Calculated properties

Formula & Space group & System & Method & Result & experiment \\
\hline
triclinic As1 O5 V1 & P-1 & +3% isotropic strain within the (001) plane & PBE+D3(BJ) & unit-cell edge length a 6.091 Å; lattice constant b 6.531 Å; lattice parameter c 6.642 Å; density 3.070 g/cm3; mean nearest-neighbour (NN) spacing 1.681 Å; shortest V–neighbor distance in the first coordination shell 1.562 Å & - \\
Bi1 Sb1 Se3 & - & atomically thin sheet & PBE & unit-cell edge length a 4.125 Å; mean nearest-neighbour (NN) spacing 2.883 Å; vertical distance between the top and bottom atoms 6.973 Å; shortest Bi–neighbor distance in the first coordination shell 2.869 Å; largest Bi–ligand distance in the first coordination shell 3.099 Å & - \\
ZrNiAuIn & P4mm & - & PBE & unit-cell edge length a 3.376 Å; lattice parameter c 6.521 Å; density 10.31 g/cm3; mean nearest-neighbour (NN) spacing 2.818 Å & - \\
Ga4PBi2Sb & I-42m & - & PBEsol & unit-cell edge length a 6.031 Å; lattice parameter c 12.12 Å; density 6.403 g/cm3; mean nearest-neighbour (NN) spacing 2.510 Å; shortest Bi–neighbor distance in the first coordination shell 2.697 Å; largest Bi–ligand distance in the first coordination shell 2.697 Å & - \\
trigonal Ba3 Eu2 Nb4 O15 & P-3m1 & - & PBE+U & unit-cell edge length a 5.812 Å; lattice parameter c 11.89 Å & - \\
TaNbO4 & P-421m & - & PBEsol & unit-cell edge length a 4.927 Å; lattice parameter c 5.771 Å; density 8.011 g/cm3; mean nearest-neighbour (NN) spacing 2.010 Å & - \\
monoclinic Al1 N6 Sc5 & C2/m & - & PBE & unit-cell edge length a 16.31 Å; lattice constant b 3.144 Å; lattice parameter c 5.461 Å; density 4.218 g/cm3; mean nearest-neighbour (NN) spacing 2.200 Å; ∠(a, c) of the conventional cell 109.2 degrees & - \\
rhombohedral Bi1 Li6 Sb1 & R-3m & +0.5% isotropic strain within the (0001) plane & r2SCAN & unit-cell edge length a 4.696 Å; lattice parameter c 22.88 Å; density 4.245 g/cm3; mean nearest-neighbour (NN) spacing 2.840 Å; strain along the (0001) plane normal 0.012 % & - \\
In2AlAs2Sb & P3m1 & at 1 GPa & r2SCAN & unit-cell edge length a 4.293 Å; lattice parameter c 10.62 Å; density 5.178 g/cm3; mean nearest-neighbour (NN) spacing 2.607 Å; shortest In–neighbor distance in the first coordination shell 2.612 Å; largest In–ligand distance in the first coordination shell 2.731 Å & - \\
orthorhombic ordered Mg$_{0.2}$Hg$_{0.6}$Zn$_{0.2}$Te & Imm2 & -1.5% isotropic strain within the (100) plane & PBEsol & unit-cell edge length a 4.607 Å; lattice constant b 4.476 Å; lattice parameter c 31.44 Å; density 6.811 g/cm3; mean nearest-neighbour (NN) spacing 2.742 Å; shortest Zn–neighbor distance in the first coordination shell 2.644 Å & - \\
rock-salt SrSe & Fm-3m & under an applied pressure of 2 GPa & r2SCAN & unit-cell edge length a 6.193 Å; density 4.659 g/cm3; mean nearest-neighbour (NN) spacing 3.096 Å; shortest Se–neighbor distance in the first coordination shell 3.096 Å; largest Se–ligand distance in the first coordination shell 3.096 Å; volumetric strain -3.995 % & SrSe (Fm-3m) at ambient pressure: density 4.54 g/cm³; SrSe (cF8, Fm-3m) at ambient pressure: a = 6.23 Å \\
half-Heusler MnPtSb & - & - & PBEsol & unit-cell edge length a 6.143 Å; density 10.65 g/cm3; mean nearest-neighbour (NN) spacing 2.660 Å & a = 6.201 Å (C1_b half-Heusler, 298 K), density 10.38 g/cm³ (C1b, slowly cooled from 850 C, ordered) \\